Simulation summary

surface reaction CH₃C(CH₂)CH₃_ads → CH₃C(CH₂)CH₂_ads + H_ads on single-crystal Ru(101̄1) | optB88-vdW//rev-vdW-DF2 (remark: the same calculation in rev-vdW-DF2 missed its lab check) | forward activation barrier from the adsorbed reactant: 0.25 eV | transition-state level on the energy profile, with the gas-phase reactant as zero: -1.23 eV
surface reaction CHCHCHCCH_ads → CHCCHCHC_ads + H_ads on single-crystal Cu(111) | RPBE//rev-vdW-DF2 | forward activation barrier from the adsorbed reactant: 1.18 eV
O₃* → O₂* + O* on Ir(111) with 9.7 × 10¹⁴ O atoms/cm² present beforehand, A = 1.03 nm² | optB88-vdW//rev-vdW-DF2 (remark: the same calculation in rev-vdW-DF2 missed its lab check on clean surfaces' barriers; the layer rearranges into a higher form than its reference, and a lower one may exist; it may split as it lands; the search may have missed a lower arrangement of the layer; the barrier may be too low, as DFT didn't follow the whole path) | forward activation barrier from the adsorbed reactant: 0.01 eV
reaction Mo(CH2CHCH2)Cp(CO)2* → MoCp(CO)2* + CH2CHCH2* on Mo(110) precovered with 1.1 (Cp) per nm², A = 1.75 nm² | RPBE//rev-vdW-DF2 (remark: it may split as it lands; the saddle has no imaginary mode on a rigid slab) | forward activation barrier from the adsorbed reactant: 0.03 eV
dissociation of adsorbed SiH₃Cl into adsorbed SiH₂Cl and H on the Ni/Si-terminated NiSi(111) surface | optB88-vdW//rev-vdW-DF2 (remark: the same calculation in rev-vdW-DF2 missed its lab check; the saddle is mainly another motion than the bond's breaking) | forward activation barrier from the adsorbed reactant: 0.22 eV | transition-state level on the energy profile, with the gas-phase reactant as zero: -0.19 eV
MoSi₂(110) surface step MoI₄(a) → MoI₃(a) + I(a) (tetragonal phase, Mo/Si-terminated) | optB88-vdW//rev-vdW-DF2 (remark: the same calculation in rev-vdW-DF2 missed its lab check; the saddle has no imaginary mode on a rigid slab) | forward activation barrier from the adsorbed reactant: 0.47 eV | transition-state level on the energy profile, with the gas-phase reactant as zero: -5.43 eV
dissociation of adsorbed CH₃I into adsorbed CH₃ and I on the Co/Si-terminated CoSi(100) surface | r2SCAN+rVV10//rev-vdW-DF2 (remark: the same calculation in rev-vdW-DF2 missed its lab check; the slab's lower magnetic state isn't used) | forward activation barrier from the adsorbed reactant: 0.58 eV | transition-state level on the energy profile, with the gas-phase reactant as zero: -0.57 eV
surface reaction CH₂CHC(O)CHCC_ads → CHCHC(O)CHCC_ads + H_ads on single-crystal Rh(211) | rev-vdW-DF2 (remark: this method missed its lab check) | forward activation barrier from the adsorbed reactant: 0.49 eV
HBr(a) → Br(a) + H(a) dissociation step on the W(110) facet | rev-vdW-DF2 (remark: this method missed its lab check; the saddle is mainly another motion than the bond's breaking) | forward activation barrier from the adsorbed reactant: 0.02 eV | transition-state level on the energy profile, with the gas-phase reactant as zero: -0.42 eV
reaction CH3C* → CH3* + C* on Sc/Si-terminated ScSi(010) (axes c < a < b) | r2SCAN+rVV10//rev-vdW-DF2 (remark: the same calculation in rev-vdW-DF2 missed its lab check) | forward activation barrier from the adsorbed reactant: 1.52 eV
dissociation of adsorbed Al(CH₃)Br₂ into adsorbed Al(CH₃)Br and Br on the Al/Sc-terminated Al₃Sc(111) surface | RPBE//rev-vdW-DF2 | forward activation barrier from the adsorbed reactant: 0.10 eV | transition-state level on the energy profile, with the gas-phase reactant as zero: -0.83 eV
the reaction CuH* → Cu* + H* on Al-terminated θ-CuAl2(001) | r2SCAN+rVV10//rev-vdW-DF2 (remark: the same calculation in rev-vdW-DF2 missed its lab check; the surface itself rearranges) | forward activation barrier from the adsorbed reactant: 0.17 eV
*Si(CH₃)₂(OC(CH₃)(CHC(CH₃)(O))) → *acac + *Si(CH₃)₂ step on cobalt (0001), acac: acetylacetonate | RPBE//rev-vdW-DF2 | forward activation barrier from the adsorbed reactant: 0.81 eV
reaction AlH(N(CH3)2)2* → AlH(N(CH3)2)* + N(CH3)2* on Al/Co-terminated CoAl(110) | r2SCAN+rVV10//rev-vdW-DF2 (remark: the same calculation in rev-vdW-DF2 missed its lab check; the slab's lower magnetic state isn't used) | forward activation barrier from the adsorbed reactant: 0.53 eV | transition-state level on the energy profile, with the gas-phase reactant as zero: -3.08 eV
decomposition PtF₅* → PtF₄* + F* over Si-terminated PtSi(011), indexed with b < a < c | RPBE//rev-vdW-DF2 (remark: the path may rise further; only an estimate, as no saddle converged; further bonds break past the saddle) | forward activation barrier from the adsorbed reactant: 0.02 eV
elementary step *Al(N(CH₃)₂)Cl → *Al(N(CH₃)₂) + *Cl on the Al termination of Al₃Ta(110) | rev-vdW-DF2 (remark: this method missed its lab check; the top lies below the separated reactants or products) | forward activation barrier from the adsorbed reactant: 0.70 eV
the reaction Al(acac)* → Al* + acac* on Ni(111), acac: acetylacetonate | r2SCAN+rVV10//rev-vdW-DF2 (remark: the same calculation in rev-vdW-DF2 missed its lab check) | forward activation barrier from the adsorbed reactant: 1.63 eV
NH₂NH* dissociation to NH₂* + NH* on β-Mo₂N(001) (Mo/N termination) | RPBE//rev-vdW-DF2 | forward activation barrier from the adsorbed reactant: 0.57 eV
reaction Ti(N(CH3)2)3(Cp)* → Ti(N(CH3)2)2(Cp)* + N(CH3)2* on Si-terminated C54-TiSi2(111) | r2SCAN+rVV10//rev-vdW-DF2 (remark: the same calculation in rev-vdW-DF2 missed its lab check) | forward activation barrier from the adsorbed reactant: 0.80 eV | transition-state level on the energy profile, with the gas-phase reactant as zero: -0.55 eV
the reaction CH3CCHCCH2* → CH2CCHCCH2* + H* on Al/Ni-terminated NiAl(110) | rev-vdW-DF2 (remark: this method missed its lab check) | forward activation barrier from the adsorbed reactant: 0.70 eV